At the rev-vdW-DF2 level, the reaction Co(iPr-dad)2* → Co(CH3CH(CH3)NCHCNCH(CH3)CH3)(iPr-dad)* + H* on Si-terminated CoSi2(111) precovered with 5.4 Cl per nm² (1.49 nm² cell, iPr-dad: 1,4-diisopropyl-1,4-diazabutadiene) (remark: the barrier may be too high, as the path starts above the reactants' lowest state) shows a stretched C-H bond length in the TS geometry (bond breaking) of 1.47 angstrom, an absolute value of the transition-state imaginary frequency, frozen slab of 887 1/cm, a Q_ads^TS (Bader, net) of -0.09 e and a change in forward activation energy on including zero-point energy of -0.21 eV.